BaAuZn2Sn (space group I4mm)
functional: DFT-r2SCAN
per-atom electron population of the occupied Ba(5p) states: 6.0
normalized first moment of the occupied Ba 5p projected density of states about EF: -13.62 eV
per-atom electron population of the occupied Au(5d) states: 9.8
normalized first moment of the occupied Au 5d projected density of states about EF: -4.67 eV
per-atom electron population of the occupied Zn(3d) states: 10
normalized first moment of the occupied Zn 3d projected density of states about EF: -7.40 eV

YZnInTe3 (space group Pnma, No. 62)
functional: r2SCAN+rVV10
volume: 30.9 Å^3/atom

HfVRh4Zn2 (space group P4/mmm)
functional: DFT-r2SCAN
position of the reflectivity dip: 610 nm
dip reflectivity R_dip: 48 %

Y12Cu5Al (space group Immm, No. 71)
functional: DFT-r2SCAN
ratio of absorption cross-section to particle volume for a small sphere suspended in water at wavelengths of 400 to 700 nm: 24 μm²/μm³
ratio of absorption cross-section to particle volume for a small sphere suspended in water at wavelengths of 700 to 1350 nm: 5.4 μm²/μm³